Calculated properties

* low-density a-InGaZnO4 (ρ = 5.24 g/cm³), O atom (neighbours Ga at 1.87 Å (which has 4 O), Zn at 1.89 Å (3 O), Zn at 2.06 Å (4 O), Zn at 2.12 Å (4 O); 3.26 Å from the defect) at an O vacancy (charge +2; the missing O was bonded to 2 Ga and 2 Zn; nearest metals Zn at 1.8 Å, Zn at 2.5 Å, Ga at 2.5 Å, Ga at 2.6 Å and Zn at 3.5 Å): LAK ΔSCF on r²SCAN geometries (remark: not checked against measurements; a learned potential made the glass; includes a lasting rearrangement of the glass; without the cell's charged background, about 0.2 eV higher per unit of positive charge) O 1s BE shift vs. mean O BE of the defect-free film 0.05 eV